## O-covered Ir(111) (0.25 ML, fcc sites, 2×2), Cl atom (bonded to Nb; Cl-Nb 2.28 Å; one of 2 alike) of intact adsorbed NbCl5, θ = 0.98 nm⁻²
r2SCAN ΔSCF on r2SCAN+rVV10 geometries results
remark: its lab check passed, but had no case like this; partly dissociated, with a bond stretched by over 18%; at best metastable, as a reacted form is lower; a bond of the surface opens
core-level Cl 2p3/2 binding energy (from the Fermi level, calibrated to one measured line): 197.93 eV

## the 180° domain wall on (11-20) in wurtzite Al0.667Mg0.167Hf0.167N, the armchair inversion boundary, one random arrangement of 240 sites
r2SCAN+rVV10 results
remark: not checked against measurements
wall energy: 248 mJ/m²
mean barrier for the wall to move one step, held flat: 158 mJ/m²

## Ti substituting for Ni in amorphous Ni₅₀Ta₅₀, arithmetic mean over sites
RPBE on r2SCAN geometries results
remark: not checked against measurements; a learned potential made the glass; only 2 sites gave a value; sites were chosen for an easy hop of the host's atom
binding energy to a neighbouring Ni vacancy (positive if they attract): 0.06 eV

## thermal ALD of CoSi on Co/Si-terminated CoSi(100) from CoCp2, then SiH₄, then H₂, doses: 10 Pa for 2 s then 100 Pa for 10 s then 100 Pa for 10 s, with 5 s purges
a mean-field microkinetic model on optB88-vdW//rev-vdW-DF2 (worse than guessing on published processes) results
remark: this model missed its lab check; growth from the precursor alone may be false; the model has no sink for the precursor's carbon, so any that stays limits growth; no growth of CoSi, with solid SiC favoured; that may be false, as this functional puts deposition too far uphill
net Co growth per cycle (100 °C): 0.00 atoms/nm²
net Si growth per cycle (100 °C): 0.00 atoms/nm²

## monoclinic zirconium(IV) oxide (P2₁/c, #14), iron in an interstitial position, charge state +3, 3 unpaired electrons, free-carrier scattering neglected, directionally averaged
PBEsol (partly with r2SCAN force constants) + T-matrix and Boltzmann transport results
remark: the same calculation in r2SCAN missed its lab check on dopants that give free carriers; the defect's scattering is probably a little low; leaves out scattering by the defect's spin or reorientation; the host's anharmonic force constants fit less well than usual
lattice thermal conductivity at 300 K (1e17 defects/cm³): 10.7 W/(m K)
lattice thermal conductivity at 300 K (1e18 defects/cm³): 10.7 W/(m K)
lattice thermal conductivity at 300 K (1e19 defects/cm³): 10.4 W/(m K)
lattice thermal conductivity at 300 K (1e20 defects/cm³): 8.71 W/(m K)
lattice thermal conductivity at 300 K (1e21 defects/cm³): 4.73 W/(m K)

## amorphous solid Ru₃₆Si₅₄O₁₀, from a melt-quench simulation
r2SCAN on PBEsol geometries results
remark: its elements have begun to separate, so it may depend on the cell's size; a learned potential made the glass
rough share of the projected density of states at the Fermi level (on Ru): 86 %
rough share of the projected density of states at the Fermi level (on Si): 13 %
rough share of the projected density of states at the Fermi level (on O): 1 %

## ordered Ga₀.₇₅Al₀.₂₅P (P-43m, #215), palladium atom occupying an aluminum lattice site, atomically ordered alloy
DFT-HSE06 results
emission width at 300 K (electron capture at charge 0): 0.26 eV

## β-gallium sesquioxide, beryllium-indium pair (Be_Ga–In_Ga), charge 0, spin 1/2, on the Ga site with 4 O at a mean 1.84 Å and the Ga site with 6 O at a mean 2.00 Å, about C1 symmetry, nucleus: O with 3 Ga at 1.83 to 1.95 Å, 2.96 Å from the atom with the most spin
DD-PBE0 on HSE06 geometries results
isotropic ¹⁷O hyperfine coupling a: -3.38 MHz
axial ¹⁷O hyperfine coupling b (A∥ = a + 2b): -3.07 MHz
quadrupole coupling eQVzz/h of ¹⁷O: 5.21 MHz
net spin on the atom (in its Voronoi cell): 0.015 electrons

## IGZO (R3m, #160), rhodium atom occupying an indium lattice site, ordered structure, neutral defect, directionally averaged
HSE06 (partly with r2SCAN force constants) + T-matrix and Boltzmann transport results
remark: the same calculation in r2SCAN missed its lab check; the real, disordered material conducts heat much less well
lattice thermal conductivity at 300 K (1e17 defects/cm³): 24.6 W/(m K)
lattice thermal conductivity at 300 K (1e18 defects/cm³): 24.6 W/(m K)
lattice thermal conductivity at 300 K (1e19 defects/cm³): 24.5 W/(m K)
lattice thermal conductivity at 300 K (1e20 defects/cm³): 23.4 W/(m K)
lattice thermal conductivity at 300 K (1e21 defects/cm³): 18.6 W/(m K)

## Co(tmeda)Cl2 adsorbed on Si-terminated CoSi2(111) precovered with 8.1 Cl per nm², 1.49 nm² cell, tmeda: tetramethylethylenediamine
rev-vdW-DF2 results
remark: the surface itself rearranges
Co-N bond length within the adsorbate: 2.10 Å
longest C-N bond length within the adsorbate: 1.49 Å
C-C bond length within the adsorbate: 1.52 Å
longest Co-Cl bond length within the adsorbate: 2.15 Å

## amorphous phase of In-Ga-Zn-O with 1:1:4 cation stoichiometry, Ga atom (bonded to 4 O; 3.63 Å from the defect) at interstitial H (charge -1; as H on metal; nearest metals Zn at 1.8 Å, Ga at 1.8 Å, Zn at 2.2 Å, Zn at 2.5 Å and Zn at 2.7 Å)
HSE06 on r2SCAN geometries results
remark: such values missed their lab check; a learned potential made the glass; usually not the lowest form at this charge; the sign means little, as η is near 1
quadrupole coupling C_Q of ⁷¹Ga: -11.9 MHz

## initially bare diamond(100), with symmetric dimers (2×1), after adsorbing 11.9 HF per nm², 1.01 nm² cell
r2SCAN+rVV10 results
remark: r2SCAN+rVV10's magnetism here may be an artefact
mean Bader charge (added H bonded to 1 C): 0.09 e
mean H-C bond length (added H bonded to 1 C): 1.088 Å